DFT results

Task: estimate the harmonic transition-state theory on rev-vdW-DF2 result for the surface reaction Ru(CH3CH(CH2)CH3)Cl(CO)3(ads) + H(ads) → RuCl(CO)3(ads) + CH3CH(CH3)CH3(ads) on aluminum-terminated RuAl(100) (remark: this method missed its lab check on barriers).
Answer: log10 of the forward rate constant in s⁻¹ (200 °C, per site at unit coverages) -3.0, log10 of the forward rate constant in s⁻¹ (300 °C, per site at unit coverages) -0.2, log10 of the forward rate constant in s⁻¹ (400 °C, per site at unit coverages) 1.9 and log10 of the backward rate constant in s⁻¹ (300 °C, per site at unit coverages) -8.6

Q: What does harmonic transition-state theory on optB88-vdW//rev-vdW-DF2 give for the H-transfer step from adsorbed CH2CHCO to the Co(0001) surface, CH2CHCO* → CHCHCO* + H* (remark: the same calculation in rev-vdW-DF2 missed its lab check on barriers)?
A: The log10 of the forward rate constant in s⁻¹ (200 °C) is 9.6, the log10 of the forward rate constant in s⁻¹ (300 °C) is 10.3, the log10 of the forward rate constant in s⁻¹ (400 °C) is 10.7 and the log10 of the backward rate constant in s⁻¹ (300 °C, per site at unit coverages) is 8.5.

Task: estimate the harmonic transition-state theory on RPBE//rev-vdW-DF2 result for surface decomposition of SiHBr* to SiBr* + H* on the Si termination of tetragonal-phase WSi2(112) (remark: the surface itself rearranges; the barrier may be too low, as DFT didn't follow the whole path).
Answer: log10 of the forward rate constant in s⁻¹ (200 °C) 6.9, log10 of the forward rate constant in s⁻¹ (300 °C) 7.9 and log10 of the forward rate constant in s⁻¹ (400 °C) 8.7

Q: What does harmonic transition-state theory on r2SCAN+rVV10//rev-vdW-DF2 give for MoCl5* + SiI3* → MoCl4* + SiClI3* on Mo3Si(110) (Si termination) (remark: the same calculation in rev-vdW-DF2 missed its lab check on barriers)?
A: The log10 of the forward rate constant in s⁻¹ (200 °C, per site at unit coverages) is 2.4, the log10 of the forward rate constant in s⁻¹ (300 °C, per site at unit coverages) is 4.2, the log10 of the forward rate constant in s⁻¹ (400 °C, per site at unit coverages) is 5.5 and the log10 of the backward rate constant in s⁻¹ (300 °C, per site at unit coverages) is 4.0.

Task: estimate the harmonic transition-state theory on RPBE//rev-vdW-DF2 result for *CH3Cl → *CH3 + *Cl on the Al/Sc-terminated Al3Sc(111) facet.
Answer: log10 of the forward rate constant in s⁻¹ (200 °C) 8.0, log10 of the forward rate constant in s⁻¹ (300 °C) 9.1, log10 of the forward rate constant in s⁻¹ (400 °C) 9.8, log10 of the backward rate constant in s⁻¹ (300 °C, per site at unit coverages) -3.3 and log10 of the reaction probability per collision from the gas (300 °C) -5.3

Q: What does harmonic transition-state theory on r2SCAN+rVV10//rev-vdW-DF2 give for the surface reaction HI(ads) → H(ads) + I(ads) on Mo(111) (remark: the same calculation in rev-vdW-DF2 missed its lab check on barriers)?
A: The log10 of the forward rate constant in s⁻¹ (200 °C) is 12.0, the log10 of the forward rate constant in s⁻¹ (300 °C) is 12.2, the log10 of the forward rate constant in s⁻¹ (400 °C) is 12.3, the log10 of the backward rate constant in s⁻¹ (300 °C, per site at unit coverages) is -11.0 and the log10 of the reaction probability per collision from the gas (300 °C) is 0.0.

Q: What does harmonic transition-state theory on rev-vdW-DF2 give for scission of surface-bound Ru(C2H4)Cl(CO)3 into surface-bound RuCl(CO)3 and C2H4 on Ru(0001) (remark: this method missed its lab check on barriers; a ligand is bound by another atom than usual; only an estimate, as no saddle converged)?
A: The log10 of the forward rate constant in s⁻¹ (200 °C) is 5.3, the log10 of the forward rate constant in s⁻¹ (300 °C) is 6.9 and the log10 of the forward rate constant in s⁻¹ (400 °C) is 8.0.

Task: estimate the harmonic transition-state theory on r2SCAN+rVV10//rev-vdW-DF2 result for the reaction Ni(acac)* → Ni(CH3C(O)CHC(CH2)O)* + H* on Ni/Si-terminated NiSi(111) (acac: acetylacetonate) (remark: the same calculation in rev-vdW-DF2 missed its lab check on barriers; the barrier may be far too high, as the path may not begin at the reactant's lowest pose).
Answer: log10 of the forward rate constant in s⁻¹ (200 °C) 0.5, log10 of the forward rate constant in s⁻¹ (300 °C) 2.7, log10 of the forward rate constant in s⁻¹ (400 °C) 4.2 and log10 of the backward rate constant in s⁻¹ (300 °C, per site at unit coverages) 0.7

Task: estimate the harmonic transition-state theory on RPBE//rev-vdW-DF2 result for the reaction CH3CHCH2* → CH2CHCH2* + H* on Ni(111).
Answer: log10 of the forward rate constant in s⁻¹ (200 °C) 7.8, log10 of the forward rate constant in s⁻¹ (300 °C) 8.7, log10 of the forward rate constant in s⁻¹ (400 °C) 9.4, log10 of the backward rate constant in s⁻¹ (300 °C, per site at unit coverages) 8.5 and log10 of the reaction probability per collision from the gas (300 °C) -8.4

Q: What does harmonic transition-state theory on optB88-vdW//rev-vdW-DF2 give for the surface reaction SiH3OCH(CH2N(CH3)2)(CH3)(ads) → SiH2OCH(CH2N(CH3)2)(CH3)(ads) + H(ads) on NiSi2(111) with Si termination (remark: the same calculation in rev-vdW-DF2 missed its lab check on barriers; it probably has a faster way to split)?
A: The log10 of the forward rate constant in s⁻¹ (200 °C) is 3.6, the log10 of the forward rate constant in s⁻¹ (300 °C) is 5.1, the log10 of the forward rate constant in s⁻¹ (400 °C) is 6.1, the log10 of the backward rate constant in s⁻¹ (300 °C, per site at unit coverages) is -1.6 and the log10 of the reaction probability per collision from the gas (300 °C) is -4.7.

Task: estimate the harmonic transition-state theory on r2SCAN+rVV10//rev-vdW-DF2 result for C2H6* dissociation to C2H5* + H* on the (110) face of the γ phase of TiAl, Al-terminated (remark: the same calculation in rev-vdW-DF2 missed its lab check on barriers; the slab's lower magnetic state isn't used).
Answer: log10 of the forward rate constant in s⁻¹ (200 °C) -2.8, log10 of the forward rate constant in s⁻¹ (300 °C) -0.4, log10 of the forward rate constant in s⁻¹ (400 °C) 1.4 and log10 of the reaction probability per collision from the gas (300 °C) -12.7

Task: estimate the harmonic transition-state theory on r2SCAN+rVV10//rev-vdW-DF2 result for COOH* dissociation to CO* + OH* on CoSi2(111)-Si (remark: the same calculation in rev-vdW-DF2 missed its lab check on barriers).
Answer: log10 of the forward rate constant in s⁻¹ (200 °C) 4.6, log10 of the forward rate constant in s⁻¹ (300 °C) 6.1, log10 of the forward rate constant in s⁻¹ (400 °C) 7.2 and log10 of the backward rate constant in s⁻¹ (300 °C, per site at unit coverages) -3.3

Q: What does harmonic transition-state theory on optB88-vdW//rev-vdW-DF2 give for the reaction Rh(chd)* + O* → Rh* + cyclo[CH(O)CHCH2CH2CHCH]* on Rh(211) (chd: 1,3-cyclohexadiene) (remark: the same calculation in rev-vdW-DF2 missed its lab check on barriers; the barrier may be too low, as DFT didn't follow the whole path)?
A: The log10 of the forward rate constant in s⁻¹ (200 °C, per site at unit coverages) is -14.3, the log10 of the forward rate constant in s⁻¹ (300 °C, per site at unit coverages) is -9.6, the log10 of the forward rate constant in s⁻¹ (400 °C, per site at unit coverages) is -6.2 and the log10 of the backward rate constant in s⁻¹ (300 °C, per site at unit coverages) is 3.4.

Q: What does harmonic transition-state theory on rev-vdW-DF2 give for the reaction C2H4* → 2 CH2* on Si/Ti-terminated Ti5Si3(0001) (remark: this method missed its lab check on barriers; the program warned about an electronic state)?
A: The log10 of the forward rate constant in s⁻¹ (200 °C) is 1.0, the log10 of the forward rate constant in s⁻¹ (300 °C) is 3.2, the log10 of the forward rate constant in s⁻¹ (400 °C) is 4.7, the log10 of the backward rate constant in s⁻¹ (300 °C, per site at unit coverages) is -3.7 and the log10 of the reaction probability per collision from the gas (300 °C) is 0.0.

Task: estimate the harmonic transition-state theory on rev-vdW-DF2 result for the surface reaction cyclo[CH2CH2CH2CH2CH2CH2CHCH](ads) → cyclo[CH2CH2CH2CHCH2CH2CHCH](ads) + H(ads) on PtSi(011) (Si termination, b < a < c setting) (remark: this method missed its lab check on barriers).
Answer: log10 of the forward rate constant in s⁻¹ (200 °C) -9.7, log10 of the forward rate constant in s⁻¹ (300 °C) -5.8, log10 of the forward rate constant in s⁻¹ (400 °C) -3.0, log10 of the backward rate constant in s⁻¹ (300 °C, per site at unit coverages) -7.9 and log10 of the reaction probability per collision from the gas (300 °C) -8.4

Q: What does harmonic transition-state theory on r2SCAN+rVV10//rev-vdW-DF2 give for the reaction Al(CH3CH(CH2)CH3)3F* + IrF5* → Al(CH3CH(CH2)CH3)2F* + Ir(CH3CH(CH2)CH3)F5* on Al/Ir-terminated IrAl(110) (remark: the same calculation in rev-vdW-DF2 missed its lab check on barriers; a bond is so stretched that an adsorbate may be little more than its pieces; the path may rise further; the barrier may be far too high, as the path may not begin at the reactant's lowest pose; the path may not begin at the reactant's pose; only an estimate, as no saddle converged)?
A: The log10 of the forward rate constant in s⁻¹ (200 °C, per site at unit coverages) is -18.1, the log10 of the forward rate constant in s⁻¹ (300 °C, per site at unit coverages) is -12.6, the log10 of the forward rate constant in s⁻¹ (400 °C, per site at unit coverages) is -8.7 and the log10 of the backward rate constant in s⁻¹ (300 °C, per site at unit coverages) is -22.1.

Q: What does harmonic transition-state theory on r2SCAN+rVV10//rev-vdW-DF2 give for the reaction CH3CH(CH)NC(CH3)NCH(CH3)CH3* → CH3CH(CH3)NC(CH3)N* + CH3CHCH* on Al/Co-terminated CoAl(110) (remark: the same calculation in rev-vdW-DF2 missed its lab check on barriers; the program warned about an electronic state; the slab's lower magnetic state isn't used)?
A: The log10 of the forward rate constant in s⁻¹ (200 °C) is 4.9, the log10 of the forward rate constant in s⁻¹ (300 °C) is 6.4, the log10 of the forward rate constant in s⁻¹ (400 °C) is 7.5 and the log10 of the backward rate constant in s⁻¹ (300 °C, per site at unit coverages) is -0.3.

Q: What does harmonic transition-state theory on r2SCAN+rVV10//rev-vdW-DF2 give for the reaction Ta((CH3)3CN)(N(CH3)2)* → Ta((CH3)3CN)* + N(CH3)2* on N-terminated ε-TaN(10-11) (remark: the same calculation in rev-vdW-DF2 missed its lab check on barriers; only an estimate, as no saddle converged)?
A: The log10 of the forward rate constant in s⁻¹ (200 °C) is 6.4, the log10 of the forward rate constant in s⁻¹ (300 °C) is 7.6, the log10 of the forward rate constant in s⁻¹ (400 °C) is 8.4 and the log10 of the backward rate constant in s⁻¹ (300 °C, per site at unit coverages) is 10.9.

Task: estimate the harmonic transition-state theory on rev-vdW-DF2 result for H2(a) → 2 H(a) over Ir(111) (remark: this method missed its lab check on barriers; a stray imaginary mode, so a lower structure may lie near; the saddle is mainly another motion than the bond's breaking).
Answer: log10 of the forward rate constant in s⁻¹ (200 °C) 10.7, log10 of the forward rate constant in s⁻¹ (300 °C) 10.8, log10 of the forward rate constant in s⁻¹ (400 °C) 10.9, log10 of the backward rate constant in s⁻¹ (300 °C, per site at unit coverages) 6.0 and log10 of the reaction probability per collision from the gas (300 °C) -0.4

Q: What does harmonic transition-state theory on r2SCAN+rVV10//rev-vdW-DF2 give for dissociation of adsorbed AlH3F into AlH3* and F* on Al-terminated Al3Ta(110) (remark: the same calculation in rev-vdW-DF2 missed its lab check on barriers; only an estimate, as no saddle converged)?
A: The log10 of the forward rate constant in s⁻¹ (200 °C) is 10.1, the log10 of the forward rate constant in s⁻¹ (300 °C) is 10.6, the log10 of the forward rate constant in s⁻¹ (400 °C) is 11.0 and the log10 of the backward rate constant in s⁻¹ (300 °C, per site at unit coverages) is 10.9.

Task: estimate the harmonic transition-state theory on rev-vdW-DF2 result for the dissociation of SiBr4* into SiBr3* and Br* on the Si-terminated TiSi(210) surface (lattice parameters b < c < a) (remark: this method missed its lab check on barriers; the saddle is mainly another motion than the bond's breaking).
Answer: log10 of the forward rate constant in s⁻¹ (200 °C) 10.7, log10 of the forward rate constant in s⁻¹ (300 °C) 11.0, log10 of the forward rate constant in s⁻¹ (400 °C) 11.3, log10 of the backward rate constant in s⁻¹ (300 °C, per site at unit coverages) -7.2 and log10 of the reaction probability per collision from the gas (300 °C) 0.0

Q: What does harmonic transition-state theory on r2SCAN+rVV10//rev-vdW-DF2 give for the reaction Al(CH3CH(CH2)CH3)2Br* → Al(CH3CH(CH2)CH3)2* + Br* on Al-terminated Al3Ti(110) (remark: the same calculation in rev-vdW-DF2 missed its lab check on barriers)?
A: The log10 of the forward rate constant in s⁻¹ (200 °C) is 11.7, the log10 of the forward rate constant in s⁻¹ (300 °C) is 11.8, the log10 of the forward rate constant in s⁻¹ (400 °C) is 11.9, the log10 of the backward rate constant in s⁻¹ (300 °C, per site at unit coverages) is 10.6 and the log10 of the reaction probability per collision from the gas (300 °C) is 0.0.

Task: estimate the harmonic transition-state theory on optB88-vdW//rev-vdW-DF2 result for the O-transfer step from adsorbed WOBr3 to the W(110) surface, WOBr3* → WBr3* + O* (remark: the same calculation in rev-vdW-DF2 missed its lab check on barriers; a bond is so stretched that an adsorbate may be little more than its pieces; the barrier may be far too high, as the path may not begin at the reactant's lowest pose; no saddle, as the path falls straight to the products; a reactant or product has no intact minimum; further bonds break past the saddle).
Answer: log10 of the forward rate constant in s⁻¹ (200 °C) 8.0, log10 of the forward rate constant in s⁻¹ (300 °C) 8.8 and log10 of the forward rate constant in s⁻¹ (400 °C) 9.4

Task: estimate the harmonic transition-state theory on rev-vdW-DF2 result for SiH3OCH(CH3)2* → SiH2OCH(CH3)2* + H* on C49 TiSi2(021) (Si-terminated, a < c < b setting) (remark: this method missed its lab check on barriers; the barrier may be too low, as DFT didn't follow the whole path).
Answer: log10 of the forward rate constant in s⁻¹ (200 °C) 11.2, log10 of the forward rate constant in s⁻¹ (300 °C) 11.4, log10 of the forward rate constant in s⁻¹ (400 °C) 11.5, log10 of the backward rate constant in s⁻¹ (300 °C, per site at unit coverages) 3.1 and log10 of the reaction probability per collision from the gas (300 °C) -1.2

Task: estimate the harmonic transition-state theory on r2SCAN+rVV10//rev-vdW-DF2 result for the dissociation of SiHI3* into SiHI2* and I* on Si-terminated hexagonal MoSi2(10-11) (remark: the same calculation in rev-vdW-DF2 missed its lab check on barriers; the saddle is mainly another motion than the bond's breaking; further bonds break past the saddle).
Answer: log10 of the forward rate constant in s⁻¹ (200 °C) 11.4, log10 of the forward rate constant in s⁻¹ (300 °C) 11.7, log10 of the forward rate constant in s⁻¹ (400 °C) 11.9 and log10 of the reaction probability per collision from the gas (300 °C) -0.3

Task: estimate the harmonic transition-state theory on optB88-vdW//rev-vdW-DF2 result for the reaction Ni(tmeda)Cl2* → Ni(CH3N(CH3)CH2CHN(CH3)CH3)Cl2* + H* on Al/Ni-terminated NiAl(110) precovered with 6.1 Cl per nm² (1.64 nm² cell, tmeda: tetramethylethylenediamine) (remark: the same calculation in rev-vdW-DF2 missed its lab check on clean surfaces' barriers; the layer rearranges into a higher form than its reference, and a lower one may exist; the search may have missed a lower arrangement of the layer; may be too fast, as any rise to the separated fragments isn't counted).
Answer: log10 of the forward rate constant in s⁻¹ (200 °C) -10.1, log10 of the forward rate constant in s⁻¹ (300 °C) -6.1, log10 of the forward rate constant in s⁻¹ (400 °C) -3.2 and log10 of the reaction probability per collision from the gas (300 °C, if the layer doesn't block it) -5.9

Q: What does harmonic transition-state theory on optB88-vdW//rev-vdW-DF2 give for the conversion of adsorbed Mo(NH)Cl to adsorbed Mo(HCl)N on Mo/N-terminated β-Mo2N(001) (remark: the same calculation in rev-vdW-DF2 missed its lab check on barriers; a lower path, on which other bonds change too, may exist; a much lower path may exist)?
A: The log10 of the forward rate constant in s⁻¹ (200 °C) is -18.5, the log10 of the forward rate constant in s⁻¹ (300 °C) is -12.8, the log10 of the forward rate constant in s⁻¹ (400 °C) is -8.8 and the log10 of the backward rate constant in s⁻¹ (300 °C) is 6.7.

Task: estimate the harmonic transition-state theory on RPBE//rev-vdW-DF2 result for amidine formation on Cu(111) via Me-amd(ad) + H2O2(ad) → HMe-amd(ad) + OOH(ad) (HMe-amd: N,N'-dimethylacetamidine, Me-amd: N,N'-dimethylacetamidinate) (remark: a lower minimum lies just before the saddle).
Answer: log10 of the forward rate constant in s⁻¹ (200 °C, per site at unit coverages) 7.7, log10 of the forward rate constant in s⁻¹ (300 °C, per site at unit coverages) 8.1 and log10 of the forward rate constant in s⁻¹ (400 °C, per site at unit coverages) 8.4

Task: estimate the harmonic transition-state theory on RPBE//rev-vdW-DF2 result for the reaction NH3* + Cl* → NH2* + HCl* on the Hf/N-terminated HfN(100) surface (remark: the program warned about an electronic state; freeing the products takes more than this barrier; a lower minimum lies just before the saddle; a reactant or product has no intact minimum).
Answer: log10 of the forward rate constant in s⁻¹ (200 °C, per site at unit coverages) -9.2, log10 of the forward rate constant in s⁻¹ (300 °C, per site at unit coverages) -5.5 and log10 of the forward rate constant in s⁻¹ (400 °C, per site at unit coverages) -2.8

Task: estimate the harmonic transition-state theory on rev-vdW-DF2 result for the reaction Rh(acac)2* + H* → Rh(acac)* + Hacac* on Al/Rh-terminated RhAl(110) (Hacac: acetylacetone (enol), acac: acetylacetonate) (remark: this method missed its lab check on barriers; the barrier may be far too high, as the path may not begin at the reactant's lowest pose; only an estimate, as no saddle converged).
Answer: log10 of the forward rate constant in s⁻¹ (200 °C, per site at unit coverages) -4.2, log10 of the forward rate constant in s⁻¹ (300 °C, per site at unit coverages) -1.1, log10 of the forward rate constant in s⁻¹ (400 °C, per site at unit coverages) 1.1 and log10 of the backward rate constant in s⁻¹ (300 °C, per site at unit coverages) 1.1

Q: What does harmonic transition-state theory on rev-vdW-DF2 give for dissociation of adsorbed CH3Br into CH3* and Br* on Si-terminated NbSi2(10-12) (remark: this method missed its lab check on barriers)?
A: The log10 of the forward rate constant in s⁻¹ (200 °C) is 7.0, the log10 of the forward rate constant in s⁻¹ (300 °C) is 8.1, the log10 of the forward rate constant in s⁻¹ (400 °C) is 8.9, the log10 of the backward rate constant in s⁻¹ (300 °C, per site at unit coverages) is -7.9 and the log10 of the reaction probability per collision from the gas (300 °C) is -3.0.

Q: What does harmonic transition-state theory on RPBE//rev-vdW-DF2 give for the reaction CpH* → (Cp)* + H* on Si-terminated ZrSi2(021) (axes c < a < b)?
A: The log10 of the forward rate constant in s⁻¹ (200 °C) is 5.6, the log10 of the forward rate constant in s⁻¹ (300 °C) is 7.1, the log10 of the forward rate constant in s⁻¹ (400 °C) is 8.1, the log10 of the backward rate constant in s⁻¹ (300 °C, per site at unit coverages) is 4.4 and the log10 of the reaction probability per collision from the gas (300 °C) is -9.1.